{"formula": "w-CoO(0001) with a bridging OH density of 5.7 × 10¹⁴ cm⁻² (Co native oxide model)", "case": "reaction Hacac → acac* + H* (by O-H scission; Hacac = acetylacetone (enol)), 1.40 nm² surface unit cell", "xc": "rev-vdW-DF2//r2SCAN+rVV10", "remark": "not checked against measurements; this method nearly closes the oxide's gap", "reaction energy before product desorption, relative to the separated reactants [eV]": -1.50}
{"formula": "wet-etch step in which aqueous F⁻ breaks the Si-C bond of the SiC or SiCO model cluster Si(OH)3-CH2CH2SiH3", "case": "extra explicit waters: 3, etchant: 1 M, mechanism: associative", "xc": "r2SCAN-D4/SMD//B3LYP-D4", "remark": "this method missed its lab check; the change with temperature is unreliable", "log10(k_Eyring/s⁻¹) per bond at 80 °C with 1 mol/L etchant": -10.9}
{"formula": "α-cristobalite SiO2(101) surface with 4.9 NH2/nm²", "case": "reaction N-H* + SiH3(NiPr2) → N-SiH3* + HNiPr2 (first ligand exchange), 1.63 nm² surface cell", "xc": "transition-state theory on HSE06-D3(BJ)//r2SCAN+rVV10 with a CCSD(T) cluster correction", "remark": "r2SCAN+rVV10 missed its lab check on barriers; the surface is metastable, as it has a lower form", "log_10 k(100 °C) for barrier crossing by the adsorbed reactant (k in s⁻¹)": -6.3, "log_10 k(200 °C) for barrier crossing by the adsorbed reactant (k in s⁻¹)": -2.5, "log_10 k(300 °C) for barrier crossing by the adsorbed reactant (k in s⁻¹)": 0.0, "log_10 k(400 °C) for barrier crossing by the adsorbed reactant (k in s⁻¹)": 1.8}
{"formula": "adlayer of TiCp on Al-terminated Al3Ti(110)", "case": "1.4 nm² surface supercell", "xc": "rev-vdW-DF2", "work function for an areal density of 3.6 adsorbates per nm² [eV]": 3.86, "average net Bader charge on each adsorbate at 3.6 nm^-2 [e]": 0.38}
{"formula": "ligand exchange between NbF5 and SiH3N(CH3)2 to give Nb(N(CH3)2)F4 and SiH3F in the gas phase", "xc": "ωB97M-V on a saddle from the learned potential OrbMol-v2", "remark": "not checked against measurements; DFT didn't confirm this saddle", "electronic energy of the singlet transition state relative to the separated reactants [kJ/mol]": -29.1}
{"formula": "bare W(110)", "case": "reaction MoCl4* → MoCl3* + Cl* (further dissociation; following MoCl5 → MoCl4* + Cl*; the grafted Mo is bonded to four W of the surface), 1.13 nm² cell", "xc": "RPBE//r2SCAN+rVV10", "remark": "not checked against measurements", "Ea [eV]": 0.00}
{"formula": "barium-doped ZrO2 in the polar Pca2_1 phase, Ba on 3.12% of cation sites with compensating V_O on 1.56% of O sites", "case": "(111) film with εxx = εyy = +1% in the film plane, one Zr31BaO63 SQS supercell, homogeneous reversal, former spacer layers carrying the polarization afterwards and former polar layers acting as spacers", "xc": "r2SCAN+rVV10", "average anion displacement relative to the cations [Å]": 0.523, "effective charge of an anion over its travel [e]": -1.96}
{"formula": "4H-SiC", "case": "O–Cl defect pair (O_{i}–Cl_{C}), 4H polytype, charge 0, spin 1/2, on the quasi-cubic site of C, about Cs symmetry, nucleus: Si with 4 C at 1.90 to 1.91 Å, 3.38 Å from the atom with the most spin", "xc": "HSE", "site spin magnetisation (Voronoi-cell integration) [electrons]": 0.017, "PAW-sphere s spin population of the atom [electrons]": 0.006, "p-projected spin magnetization within the atom's PAW sphere [electrons]": 0.007, "d-projected spin magnetization within the atom's PAW sphere [electrons]": 0.001}
{"formula": "PF3⁺ + RuH2(PF3)3 + 2e⁻ fragmentation channel of gas-phase RuH2(PF3)4 under electron impact", "xc": "PBE0-D3(BJ)//ωB97X-D3(BJ)", "remark": "not checked against measurements", "0 K thermochemical limit for the reaction [eV]": 13.14}
{"formula": "monoclinic HfO2", "sg": "P21/c", "case": "Sr–C defect pair (Sr_{Hf}–C_{O}), charge +4, at a 3-fold site of O, C1 symmetry, local vibrational mode: the 3rd highest of 4, mostly of atoms other than the defect's C", "xc": "HSE06 at r2SCAN's lattice", "remark": "its lab check passed, but had no case like this", "harmonic vibrational wavenumber [1/cm]": 1122}
{"formula": "SiO2 layer on the (110) surface of silicon", "case": "Si atom (bonded to 3 O at 1.60 to 1.65 Å and 1 Si at 2.31 Å; 1.3 Å from the defect's centre; 2.1 Å into the amorphous SiO2 from the interface) at an O vacancy (charge 0; 2.5 Å into the amorphous SiO2 from the interface) in a stack", "xc": "HSE", "remark": "one small model of the interface", "Si IAO charge (ground state) [e]": 1.37}
{"formula": "monoclinic Ga2O3", "case": "Cu-on-Ga substitution, defect charge -1, S = 1/2, Ga position (6 × O, d_avg = 2.00 Å), ~C1 point symmetry", "xc": "HSE", "total spin population on the Cu atoms [electrons]": 0.80, "total spin population on the Ga atoms [electrons]": 0.01, "total spin population on the O atoms [electrons]": 0.20}
{"formula": "ZnInGaO4", "sg": "R3m", "case": "Si on Ga's site, ordered model, charge +1, no free-carrier scattering, 1e20 defects/cm³, averaged over directions", "xc": "PBEsol (partly with r2SCAN force constants) + T-matrix and Boltzmann transport", "remark": "the same calculation in r2SCAN missed its lab check on dopants that give free carriers; the defect's scattering is probably a little low; the real, disordered material conducts heat much less well", "phonon heat conductivity at a temperature of 200 K [W m-1 K-1]": 37.5, "phonon heat conductivity at a temperature of 400 K [W m-1 K-1]": 15.5, "phonon heat conductivity at a temperature of 600 K [W m-1 K-1]": 9.74}
{"formula": "Cu(111) with adsorbed Si2Cl6 and no other surface species or termination layer", "case": "undissociated, 1.14 molecules/nm²", "xc": "r2SCAN+rVV10", "remark": "at best metastable, as a reacted form is lower in r2SCAN+rVV10", "surface deformation energy [eV]": 0.01, "deformation energy of the adsorbate [eV]": 0.08, "interaction energy between the distorted adsorbate and distorted surface [eV]": -0.73, "change in nonlocal dispersion energy on adsorption [eV]": -0.59}
{"formula": "substrate-free ZrO2 film with a thickness of 6 cation layers, cut parallel to the (101) plane of the polar Pca21 crystal", "case": "[001] polar axis, 1×2 in-plane supercell, 1 extra O²⁻ on the positive surface and 1 missing from the negative surface per 74 Å²", "xc": "HSE06 on r2SCAN+rVV10 geometries", "remark": "not checked against measurements; the k-mesh can miss a band edge", "bulk-based EA of the positively polarized surface [eV]": 2.08, "bulk-referenced electron affinity (negative polarization face) [eV]": 1.75}
{"formula": "bare Co(0001) surface", "case": "surface Co atom (bonded to H and 9 Co; level with the adsorbate-free surface's top heavy atom; one of 2 alike) beside reacted RuCp2 (split into C10H9Ru (on Co) and H (on Co)), areal coverage of 1.19 per square nanometer", "xc": "PBEsol ΔSCF on r2SCAN+rVV10 geometries", "remark": "its lab check passed, but had no case like this; other products may be lower; about the mean of a spin-split line", "Co 2p3/2 CLS relative to the substrate component [eV]": -0.18}
{"formula": "reaction Ta(NH3)Cp(CO)* → TaCp(CO)* + NH3* on N-terminated ε-TaN(10-11)", "xc": "rev-vdW-DF2", "remark": "the barrier may be far too high, as the path may not begin at the reactant's lowest pose", "Ta-N bond length in the transition state (breaking bond) [Å]": 3.03, "TS imaginary mode frequency with a frozen slab (absolute value) [1/cm]": 95, "q_ads(TS), net Bader charge [e]": -0.15, "ZPE correction to Ea,fwd [eV]": 0.06}
{"formula": "adsorbed SiClI3 on the Ni-terminated (100) surface of δ-Ni2Si (axis convention b < a < c)", "xc": "optB88-vdW//rev-vdW-DF2", "remark": "the same calculation in rev-vdW-DF2 missed its lab check on binding energies; some starts fell apart, so it may be short-lived", "ΔG_ads (harmonic approximation, 200 °C, 10 Pa) [eV]": -0.56, "ΔG_ads (harmonic approximation, 300 °C, 10 Pa) [eV]": -0.29, "ΔG_ads (harmonic approximation, 400 °C, 10 Pa) [eV]": -0.02}
{"formula": "yttrium–platinum neutral-atom pair in isolation", "case": "lowest electronic state found, head-on collision, vs. center-of-mass energy", "xc": "scalar-relativistic ωB97M-V", "remark": "not checked against measurements", "distance of closest approach at 300 eV [Å]": 0.953, "distance of closest approach at 1000 eV [Å]": 0.716, "distance of closest approach at 3000 eV [Å]": 0.524}
{"formula": "reaction NbCl5(CO)(g) + e⁻ → NbCl4(CO)⁺(g) + Cl(g) + 2e⁻", "xc": "B2GP-PLYP-D3(BJ)//ωB97X-D3(BJ)", "remark": "not checked against measurements", "0 K thermochemical limit for the reaction [eV]": 10.58}
{"formula": "Cu-site W in amorphous Cu50Ta50", "case": "site average", "xc": "RPBE on r2SCAN geometries", "remark": "not checked against measurements; a learned potential made the glass; only 1 site gave a value; sites were chosen for an easy hop of the host's atom", "Eb(solute–V_Cu), neighbouring pair, positive for attraction [eV]": -0.13, "energy barrier for hopping into an adjacent Cu vacancy [eV]": 1.07}
{"formula": "e + BF3(THF) → BF2(THF)⁻ + F (gas-phase dissociative attachment, anion as a weakly bound complex of fragments)", "case": "thf: tetrahydrofuran", "xc": "ωB97M-V//ωB97X-D3(BJ)", "remark": "not checked against measurements", "0 K thermochemical limit for the reaction [eV]": 6.49}
{"formula": "sinoite (Si2N2O)", "case": "H–O defect pair (H_{i}–O_{N}), charge -1, spin 1/2, about C1 symmetry, nucleus: O with 2 Si at 1.63 Å, part of the defect, 3.88 Å from the atom with the most spin", "xc": "PBEsol on HSE06 geometries", "remark": "this charge is never the stable one", "a_iso(¹⁷O) [MHz]": -4.42, "axial component of the ¹⁷O hyperfine tensor, (A∥ − A_iso)/2 [MHz]": -0.38, "CQ(¹⁷O) [MHz]": -4.97, "site spin magnetisation (Voronoi-cell integration) [electrons]": 0.003}
{"formula": "HCl (solvent: water)", "case": "singlet", "xc": "B3LYP-D4/C-PCM with no outer waters", "Cl–H bond length for the most positively charged H [Å]": 1.294, "ZPE correction [kJ/mol]": 17.1}
{"formula": "Cl/Si(100)-(2×1) (two Cl per dimer, one on each atom)", "case": "one impact of a neutral 50 eV Ar atom, incident at 75° from the normal, on a line that passes 0.97 Å from Cl 1.9 Å above the top and 0.70 Å from Cl 1.9 Å above the top, slab at 0 K", "xc": "r2SCAN molecular dynamics", "remark": "not checked against measurements; one trajectory, not a mean", "kinetic energy retained by the reflected argon [eV]": 44.44, "energy ratio E1/E0 of the scattered Ar projectile [%]": 88.9, "exit angle of the scattered Ar from the surface normal [deg]": 75, "angle between the incoming and outgoing velocity vectors of the reflected argon [deg]": 30}
{"formula": "Si–N bond cleavage in SiH2(NH2)–NHSiH3 (cluster model of H-rich nitride or polysilazane) by HF with H3O⁺ in aqueous solution", "case": "microsolvated by 3 additional H2O, c(preassociated etchant) = 1 mol/L, associative path", "xc": "ωB97M-V/C-PCM//B3LYP-D4", "remark": "this method missed its lab check; no saddle was found, so a constrained structure stands in for it", "first transition-state free energy referenced to the reactants at infinite separation (silicon–oxygen bond formation, 25 °C) [kJ/mol]": -11.0, "free energy of TS5 (Si-N bond breaking) at 25 °C with respect to the separated reactants [kJ/mol]": -76.7}
{"formula": "cobalt silicide CoSi", "sg": "P213", "case": "(210) surface plane, outer planes as cut: Co/Si/Si/Co at depths of 0.0/0.1/0.2/0.3 Å", "xc": "rev-vdW-DF2", "remark": "not checked against measurements", "E_vac − EF [eV]": 4.79, "experiment": "CoSi (P213): work function 4.87 eV (polycrystal)"}
{"formula": "Bi-substituted rutile TiO2 (8-f.u. supercell, 2 Bi_Ti, 1 oxygen vacancy)", "case": "lowest-energy ordering found, stress-free Cm structure, ideal rutile setting with a ≤ b, clamped single-domain response at 0 K", "xc": "GGA-PBEsol", "remark": "the same calculation in r2SCAN+rVV10 missed its lab check; the cell is polar, so this may be a frozen ferroelectric's response; undoped rutile TiO2 comes out much too soft", "orientationally averaged static dielectric constant": 34.3, "static εr (E ∥ a)": 31.7, "static relative permittivity along the b axis": 31.7, "static relative permittivity along the c axis": 39.5}
{"formula": "Si* + TaBr5* → SiBr* + TaBr4* on Si-terminated TaSi2(10-12)", "xc": "r2SCAN+rVV10//rev-vdW-DF2", "remark": "the same calculation in rev-vdW-DF2 missed its lab check; the barrier may be far too high, as the path may not begin at the reactant's lowest pose", "energy barrier measured from the isolated adsorbed reactants [eV]": 1.26}
{"formula": "dissociative attachment of a free electron to IrHCl2 (gas phase, products IrCl2⁻ and H)", "xc": "r2SCAN-D4//ωB97X-D3(BJ)", "remark": "not checked against measurements", "0 K thermochemical limit for the reaction [eV]": -0.05}
{"formula": "dissociation of an isolated CrO2Cl(NH2) molecule into CrO2(NH2) and Cl⁻ upon capture of a free electron", "xc": "ωB97M-V//ωB97X-D3(BJ)", "remark": "not checked against measurements; unsure, as CCSD(T) disagrees; the double hybrid and the other functionals disagree", "0 K thermochemical limit for the reaction [eV]": -0.71}
{"formula": "bare Mo(110)", "case": "C atom (bonded to 3 H and N; one of 8 alike) of intact adsorbed Zr(NMe2)4, coverage 0.89 per nm²", "xc": "RPBE ΔSCF on r2SCAN+rVV10 geometries", "remark": "not checked against measurements", "C 1s core-electron binding energy shift ΔCEBE relative to C with 3 H and N as bonded neighbours in Zr(NMe2)4 vapour, after adding the work function of the surface without the adsorbate [eV]": -0.90}